{"formula": "Li2RhAs", "sg": "F-43m", "xc": "r2SCAN+rVV10", "formation energy from the elements [eV atom⁻¹]": -0.6}
{"formula": "Mn4CoCSb4", "sg": "I4/m", "xc": "DFT (r2SCAN)", "formation energy from the elements [eV atom⁻¹]": -0.1}
{"formula": "ScCu4Al (100)", "sg": "F-43m", "xc": "DFT (r2SCAN)", "adsorption energy of intact CH4 (r²SCAN) [eV]": -0.27}
{"formula": "KCuCO3", "sg": "C2/m", "xc": "hybrid DFT (HSE06)", "calculated energy band gap [eV]": 3.3}
{"formula": "NbSbO5", "sg": "Cc", "case": "neutral O vacancy, O-rich limit", "xc": "hybrid DFT (HSE06)", "formation enthalpy [eV]": 2.6}
{"formula": "Sc5Zr2N9", "sg": "P4/mmm", "xc": "DFT (r2SCAN)", "cell volume per atom [Å³/atom]": 12}
{"formula": "MgS2Br4", "sg": "P21212", "xc": "r2SCAN+rVV10", "mass per unit volume [g/cc]": 3.14, "atomization energy per atom [eV atom⁻¹]": 2.66}
{"formula": "Sc3Ni2Si3 (041)", "sg": "Cmcm", "case": "without spin polarization", "xc": "DFT (r2SCAN)", "WF [eV]": 3.5}
{"formula": "Li2TaO3 (105)", "sg": "Immm", "xc": "DFT (r2SCAN)", "E_surf [J/m²]": 1.0}
{"formula": "TlBO3", "sg": "C2/c", "xc": "r2SCAN+rVV10", "mass per unit volume [g/cc]": 8.09, "decomposition energy ΔEd (compound minus competing phases) [meV atom⁻¹]": 68, "atomization energy per atom [eV atom⁻¹]": 5.13}
{"formula": "KInGe4Se9S", "sg": "C2", "xc": "hybrid DFT (HSE06)", "calculated energy band gap [eV]": 2.7}
{"formula": "Hf4Ti2TlPbB10", "sg": "P3m1", "xc": "DFT (r2SCAN)", "bulk modulus K [GPa]": 149}
{"formula": "Nb3ReAu2", "sg": "P2/m", "xc": "DFT (r2SCAN)", "bulk modulus K [GPa]": 195}
{"formula": "Al16P8I13Br11", "sg": "P1", "xc": "DFT (r2SCAN)", "bulk modulus K [GPa]": 12}
{"formula": "CuZnBeGaS4", "sg": "P2221", "xc": "hybrid DFT (HSE06)", "calculated Eg^dir [eV]": 3.03}
{"formula": "Li4HgSn3F18", "sg": "R-3", "xc": "r2SCAN+rVV10", "bulk modulus K [GPa]": 62}
{"formula": "Zr5Ge4", "sg": "P1", "xc": "DFT (r2SCAN)", "G [GPa]": 71, "tensile modulus [GPa]": 178}
{"formula": "Sr29Ac2O32 (22-1)", "sg": "C2/m", "xc": "DFT (r2SCAN)", "E_surf [J/m²]": 0.8}
{"formula": "Th5Be4Ga2Ge2Si3 (0001)", "sg": "P-6m2", "xc": "DFT (r2SCAN)", "remark": "on (0001), next to Ga", "r²SCAN co-adsorption energy of adjacent H2 fragments [eV]": 0.03}
{"formula": "BeGaBr3", "sg": "P21/c", "xc": "DD-r2SCANH with spin-orbit coupling", "lowest direct band-to-band transition energy minus band gap in DD-r2SCANH [eV]": 0.00}
{"formula": "KMgSb", "sg": "P4/nmm", "xc": "the study of doping limits (r2SCAN, against HSE06's band edges)", "E_pin(p-type) − E_VBM [eV]": -0.57, "n-type Fermi-level pinning position below the conduction band edge [eV]": -0.12}
{"formula": "Tl2Zr4N3", "sg": "R-3m", "xc": "DFT (r2SCAN)", "mass per unit volume [g/cc]": 9.27, "decomposition energy ΔEd (compound minus competing phases) [meV atom⁻¹]": 47, "atomization energy per atom [eV atom⁻¹]": 5.90, "Fermi-level density of states [per eV per atom]": 0.36}
{"formula": "La7Cu8GaO16", "sg": "C2/m", "xc": "r2SCANh", "magnetic moment [μB per atom]": 0.0}
{"formula": "PaCoSn (100)", "sg": "F-43m", "case": "without spin polarization", "xc": "DFT (r2SCAN)", "E_surf [J/m²]": 1.4}